First-principles data

At the SevenNet-l3i5+D3(BJ) (machine-learned potential) level, K2Na3Br5 (C2/m) shows a lowest optical phonon at the zone centre (negative if imaginary) of 34.29 cm⁻¹.
According to SevenNet-l3i5 (machine-learned potential), Al3P2As (No. 71) has a lowest optical phonon at the zone centre (negative if imaginary) of 58.30 cm⁻¹.
At the SevenNet-0 (machine-learned potential) level, ordered In0.75Al0.25P0.5Sb0.5 (No. 8) shows a lowest optical phonon at the zone centre (negative if imaginary) of 33.06 cm⁻¹.
At the PBEsol level, Tl2CdGeS4 (I-42m) shows a lowest optical phonon at the zone centre (negative if imaginary) of 24.06 cm⁻¹.
At the r²SCAN+rVV10 level, Ti2ZrMoS8 (P2/m) (remark: doubtful) shows a lowest optical phonon at the zone centre (negative if imaginary) of 34.19 cm⁻¹.
At the PET-OMat-S (machine-learned potential) level, InSnBi (No. 70) shows a lowest optical phonon at the zone centre (negative if imaginary) of -27.16 cm⁻¹.
According to SevenNet-l3i5 (machine-learned potential), In7N3Sb2As2 (No. 1) has a lowest optical phonon at the zone centre (negative if imaginary) of 46.88 cm⁻¹.
According to HSE06, ScPdLiAl (No. 119) has a lowest optical phonon at the zone centre (negative if imaginary) of 147.1 cm⁻¹.
According to PET-MAD-S 1.6+D3(BJ) (machine-learned potential), KrF3 (P21/c) (at 0.5 GPa) has a lowest optical phonon at the zone centre (negative if imaginary) of 37.47 cm⁻¹.
At the MACE-MPA-0 (machine-learned potential) level, Tl2H4AsPO8 (No. 5) shows a lowest optical phonon at the zone centre (negative if imaginary) of 38.86 cm⁻¹.
According to PBEsol, Ag2In4BiSbSe4 (No. 21) has a lowest optical phonon at the zone centre (negative if imaginary) of 20.82 cm⁻¹.
According to r2SCAN, ordered Rb0.5K2.5As (No. 156) has a lowest optical phonon at the zone centre (negative if imaginary) of 45.98 cm⁻¹.